Ag4AuO4 in I4/m
functional: r²SCAN
bulk modulus: 96 GPa

Mg3Ag3Zn2Ga in No. 189
functional: r²SCAN
bulk modulus: 73 GPa

V3ZnN in Cmcm
functional: r²SCAN
bulk modulus: 168 GPa

Ba2Ag4Ga3Sn in No. 115
functional: r²SCAN
bulk modulus: 55 GPa